Computed values

Ac₂O₃ (Cmcm) by HSE06 -> calculated direct band gap 4.83 eV
HgAsF₆ (R-3) by r2SCAN+rVV10 -> calculated direct band gap 0.92 eV